First-principles data

Sr₄As₂O [I4/mmm], strontium vacancy (V_{Sr}), Wyckoff 4c, x = 0, y = 0.5, z = 0, in the chemical potential limit that most favors the defect by r2SCAN+rVV10 with HSE06 band edges (remark: further charges may be stable) → defect formation energy E^f for a mid-gap Fermi level 0.97 eV